Computed values

DFT (PBEsol) run on GaSe, Sn substituting for Ga in a sheet, 1 in 18 (remark: doubtful) finished: net spin moment of the cell = 0.500 μB, largest spin moment on one atom = 0.051 μB
PBE+D3 run on demicheleite-(Br) (BiSBr) in Pnma, Te substituting for Br, 12.5% Te finished: net spin moment of the cell = 1 μB, largest spin moment on one atom = 0.450 μB